Calculated properties

compound  system  method  remark  IR intensity per cell with the field normal to the surface [km/mol]
α-cristobalite SiO₂(101) slab bearing 4.9 single silanols (≡Si-OH) per square nanometer of surface  band of the C-O stretch of CO bonded to Ru (the lower in wavenumber of 2 such; one mode per cell) at the reacting site after the step Ru(chd)(CO)3 → Ru(chd)(CO)2* + CO (chd = 1,3-cyclohexadiene), computational cell 1.6 nm² in area  r2SCAN+rVV10  not checked against measurements; the product may have lower forms  7.7